According to hybrid DFT (HSE06), MgBe₂S₃ (space group No. 9) has a computed bandgap of 4.09 eV. According to hybrid DFT (HSE06), rutile SnO₂ has a computed bandgap of 2.93 eV. In the lab, it shows a band gap of 3.5 eV (approximate). At the G0W0 with spin-orbit coupling level, ScNb₃O₆ (space group No. 182) shows a computed bandgap of 2.07 eV. At the hybrid DFT (HSE06) level, Mg₂HgAs₂ (space group No. 142) shows a computed bandgap of 0.74 eV.